When the reaction B-C + H2 → B-H + H-C of one molecule with one B-C bond in a-SiBCN containing 8 at.% H (Si28B24N54C8H10 cell) (at one 1.72 Å bond picked for a low transition state, with the attacked B bonded to 1 N and 2 C, and the leaving C to 4 B at angles of 87°, 109° and 119° to the bond, in the product) is calculated with r2SCAN+rVV10 (remark: the glass is a bond-switching model), the distance from the attacked B to the leaving C is 2.85 Å, the distance from the attacked B to the molecule's attacking H is 1.19 Å, the distance from the molecule's attacking H to the transferred H is 2.09 Å and the distance from the leaving C to the transferred H is 1.11 Å.